[r2SCAN+rVV10] clean W(110), reaction Ru(tmm)(CO)3 → C7H5O3Ru* + H* (by C-H scission; Ru(tmm)(CO)3 = tricarbonyl(trimethylenemethane)ruthenium) at a full inhibitor layer of butanal (bound by butanal → C4H7O* + ½ H2; 4.0 per nm²), less one molecule per cell,, supercell area of 1.48 nm² (remark: the inhibitors move aside, over an unknown barrier): d(C–H) of the reacting pair at the TS = 1.57 Å, d(H–W) of the reacting pair at the TS = 1.78 Å, d(C–W) of the reacting pair at the TS = 2.25 Å
[r2SCAN+rVV10] clean Cu(111), reaction HfCp(NMe2)3 → C11H22HfN3* + H* (by C-H scission; HfCp(NMe2)3 = (cyclopentadienyl)tris(dimethylamido)hafnium) at a full inhibitor layer of 1,3-dimethylimidazol-2-ylidene (bound by IMe → C5H7N2* + ½ H2; 3.4 per nm²), supercell area of 1.48 nm² (remark: the inhibitors move aside, over an unknown barrier): d(C–H) of the reacting pair at the TS = 2.01 Å, d(H–Cu) of the reacting pair at the TS = 3.14 Å, d(C–Cu) of the reacting pair at the TS = 4.11 Å
[r2SCAN+rVV10] clean Ru(0001), reaction Hf(MeCp)2Me(OMe) → C14H19HfO* + H* (by C-H scission; Hf(MeCp)2Me(OMe) = methoxo(methyl)bis(methylcyclopentadienyl)hafnium) at a full inhibitor layer of pyridine (bound by pyridine → pyridine*; 2.5 per nm²), supercell area of 1.57 nm² (remark: the inhibitors move aside, over an unknown barrier): d(C–H) of the reacting pair at the TS = 1.57 Å, d(H–Ru) of the reacting pair at the TS = 1.64 Å, d(C–Ru) of the reacting pair at the TS = 2.34 Å